Calculated properties

B24C5As [Cm], middle dopant pair
functional: vdW-DF3-opt1
remark: doubtful: it includes the strain energy of another functional's geometry
defect pairing energy (negative when pairing is favourable): 0.347 eV

CoAu2Cu3Sn6 [P3m1], neutral Cu vacancy (next to 1 Au, 1 Cu and 6 Sn), 36-atom cell
functional: BEEF-vdW
density of states N(E) averaged over approximately EF ± 0.4 eV: 0.460 states/eV per atom

InAlBi2 [I-42d], (110) surface, 4.6 Å film
functional: sX-LDA
ionisation energy: 4.82 eV

Hf3Ir2CuAl3 [P31m], Pt atom occupying an Ir lattice site, 1/6 substitution
functional: PBEsol
density of states N(E) averaged over approximately EF ± 0.4 eV: 0.354 states/eV per atom

Ba3CaTe4 [Cmmm]
functional: DD-r2SCANH
calculated largest Eg near the Fermi energy: 2.805 eV
calculated E_LUMO − E_HOMO: 2.805 eV

(001)-oriented SrCa2Ir surface [Cmcm], film thickness 4.6 Å
functional: mBEEF
remark: doubtful: it includes the strain energy of another functional's geometry
surface energy σ: 0.49 J/m²

NiZn2Al6 [P-62m]
functional: PBEsol+DMFT
largest screened d-shell local moment in the paramagnetic phase: 0.000 μB
largest instantaneous d-shell moment m_inst: 0.932 μB
quasiparticle mass enhancement factor m*/mb: 1.016

ZrTa2 [Fd-3m], neutral Ta antisite on the Zr site, 24-atom host supercell, Zr-rich regime
functional: r2SCAN+SOC
E_f: 0.10 eV

HfTi3VN5 [R3m], Mn substituting for V, 1 in 4
functional: r²SCAN
remark: doubtful: the cells may be in different spin or electronic states, so their differences needn't come from the stated change
lattice parameter a: 3.056 angstrom
c-axis lattice parameter: 36.85 angstrom
average distance from the impurity site to the 6 nearest atoms: 2.178 angstrom
change in average atomic volume: 1.777 %

Zr6RuBi2 [P31m], neutral Zr antisite on the Bi site, 27-atom host supercell, chemical potentials taken from the elemental phases
functional: r²SCAN
E_f: 2.02 eV

Hf2Zr2V3Fe3W2 [R3m]
functional: PBEsol
net magnetization: 0.19 μB per atom

(110)-oriented Hf2ZnIn surface [P4/mmm], film thickness 6.4 Å
functional: r2SCAN+SOC
electron work function: 3.90 eV